Computed values

* amorphous indium gallium zinc oxide with an atomic ratio of In:Ga:Zn = 2:3:1, Ga atom (bonded to 4 O; 3.25 Å from the defect) at an O vacancy with one H 6.0 Å away (charge -1; as H on metal; the missing O was bonded to 1 In and 2 Ga; the metals nearest to the vacant site are In at 2.0 Å, Zn at 2.3 Å, Ga at 2.5 Å, Ga at 3.0 Å and In at 3.1 Å): DFT (r2SCAN) (remark: such values missed their lab check; a learned potential made the glass; it may ionize in a larger cell; metals trap two of the electrons, and in HSE06 such forms are almost never as stable as charge +1) ⁷¹Ga quadrupole coupling C_Q (eQV_zz/h) -13.9 MHz, quadrupolar asymmetry parameter η_Q 0.72
* the reaction SiH3Cl* → SiH3* + Cl* on Co/Si-terminated CoSi(100) precovered with 13.7 Si per nm², 1.17 nm² cell: harmonic transition-state theory on RPBE//rev-vdW-DF2 log₁₀(k_−1/s⁻¹), reverse step, per site with θ = 1 for each reacting adsorbate, T = 300 °C -6.6, log10 of the probability of reaction per surface impingement from the gas at 300 °C -12.0
* SiClN(C(CH3)(NCH3))(CH3)* on CoSi2(110) (Co/Si termination): rev-vdW-DF2 internal N-Si bond length of the adsorbate 1.70 Å, internal Si-Cl bond length of the adsorbate 2.08 Å
* interstitial-type O defect near the boundary of non-crystalline HfO2 on non-crystalline In3GaZn2O8, interface 2, 0.5 Å into a-In3GaZn2O8, bonds to 1 Hf + 1 O + 2 Zn (q = 0) and to 2 Hf + 1 Zn (q = -2): hybrid DFT (HSE06) (remark: one site in one model; the defect moves or rebonds away from this site) spin-only total magnetic moment of the supercell, charge state -2 0.00 Bohr magnetons, shortest bond distance from the O atom, to a neighbouring Zn, charge state -2 1.983 Å, intrinsic atomic orbital charge, O atom, q = -2 -0.90 e
* Ta(NMe2)5 adsorbed on Ge(100)-(2×1), with one H on each dimer atom, coverage 0.78 per nm², intact: r²SCAN+rVV10 (remark: at best metastable, as a reacted form is lower in r2SCAN+rVV10) E_def(surface) 0.02 eV, adsorbate distortion energy 0.03 eV, interaction energy of the strained adsorbate and surface in the distortion/interaction analysis -0.86 eV, nonlocal dispersion contribution to the adsorption energy -0.67 eV
* Ga2O3 with an amorphous structure, Ga atom (bonded to 5 O; 3.39 Å from the defect) at interstitial H (charge -1; as a hydroxyl; nearest metals Ga at 2.3 Å, Ga at 2.5 Å, Ga at 2.7 Å, Ga at 2.8 Å and Ga at 3.0 Å): DFT (r2SCAN) (remark: such values missed their lab check; a learned potential made the glass; metals trap two of the electrons; includes a lasting rearrangement of the glass) ⁷¹Ga quadrupole coupling C_Q (eQV_zz/h) 17.5 MHz, quadrupolar asymmetry parameter η_Q 0.82
* α-cristobalite SiO2(101) with a single-silanol density of 4.9 nm⁻², band of the O-H stretch of hydrogen-bonded OH bonded to Si (one mode per cell) at the reacting site after the step O-H* + Hf(MeCp)2Me(OMe) → O-Hf(MeCp)Me(OMe)* + MeCpH, 1.6 nm² per periodic cell: DFT-PBEsol (remark: the product may have lower forms) average interatomic distance in the bonds that stretch 1.010 Å
* an O vacancy near the interface of SiO2 on the polar faces of Al0.25Ga0.75N, 1.1 Å into the amorphous SiO2 from interface 2, the N face, (000-1), of Al0.25Ga0.75N against SiO2, total charge 0, reaction: Si-Si + a free H atom → Si• + H-Si, or a bridge of H: HISS + transition-state theory with a kT/h prefactor (remark: one path at one site in one model; not checked against measurements) log10 of the ZPE-corrected forward rate constant in s⁻¹ at 125 °C 0.2, log10 of the ZPE-corrected forward rate constant in s⁻¹ at 400 °C 5.6, log10 of the ZPE-corrected reverse rate constant in s⁻¹ at 125 °C -11.2, log10 of the ZPE-corrected reverse rate constant in s⁻¹ at 400 °C -1.1
* an O vacancy with 2 N in place of 2 O beside it near the interface of amorphous Al2O3 on amorphous InGaZnO4, 5.1 Å into the amorphous Al2O3 from interface 1: hybrid DFT (HSE06) (remark: one site in one model; shallow levels aren't counted; the defect moves or rebonds away from this site; includes a wider rearrangement of the stack; a more oxidized form may be more stable) energetically favored charge state with the Fermi level at the top of the valence band of amorphous InGaZnO4 6 e
* SiH(CH3)3 + H2O → Si(OH)(CH3)3 + H2 (in water), 1 M in pure H2O, no dissociation, no explicit solvent waters: LC-ωPBE-D3(BJ)/SMD//B3LYP-D4 (remark: checked against only a few measurements) Gibbs free energy of reaction at 25 °C -74.2 kJ mol⁻¹
* ordered Ga0.125Al0.875N [Cm], barium substituting for aluminum (Ba_{Al}), ordered-alloy cell, site 2a, N coordination number 4, mean interatomic distance to these N atoms 1.90 Å: DFT (r2SCAN) Bader charge on Ba for defect charge state q = -1 1.26 e
* isolated Ni adatom on strained Cu(100) (in-plane ε_xx = ε_yy = −3%): transition-state theory on r²SCAN+rVV10 (remark: not checked against measurements; the prefactor is assumed, and may be tenfold off) exchange rate per path with a surface atom at 25 °C 1.1e-05 s⁻¹, exchange rate per path with a surface atom at 100 °C 0.036 s⁻¹, exchange rate per path with a surface atom at 250 °C 360 s⁻¹, exchange rate per path with a surface atom at 400 °C 60000 s⁻¹
* gaseous ScCl3(PMe3), name: trichloro(trimethylphosphine)scandium: binary-encounter-Bethe (BEB) theory on G0W0 levels//ωB97X-D3(BJ) (remark: not checked against measurements) total electron-impact ionization cross section at 100 eV 25.8 Å², total electron-impact ionization cross section at 200 eV 19.9 Å², total electron-impact ionization cross section at 500 eV 11.4 Å², total electron-impact ionization cross section at 1000 eV 6.86 Å²
* F on N's site with added H near the interface of SiO2 on the polar faces of GaN, d = 3.2 Å into GaN, interface 1: Ga-polar GaN(0001)/SiO2: HISS (remark: one site in one model; not checked against measurements) H binding energy E_b (free-atom reference, positive if bound, E_F at GaN midgap) 1.65 eV, E_bind(H) (isolated-atom reference, exothermic positive, E_F = E_CBM of GaN) 1.50 eV
* [Zr(C4H2O4)(OH)2(H2O)2] in aqueous solution, octahedral, singlet, ligand bound by 2 carboxyl O; ligand, in any protonation state: maleate: ωB97M-V/SMD//B3LYP-D4 with 12 explicit outer waters net intrinsic atomic orbital charge of the outer-sphere water molecules 0.18 e
* NO on fluorinated bixbyite Y2O3(111) (3.1 bridging F/nm²), intact molecule, surface coverage 0.52 nm^-2: r²SCAN+rVV10 closest bonding distance of adsorbate N to surface Y 2.78 Å, largest-magnitude change in N-O bond length on adsorption (signed) 0.009 Å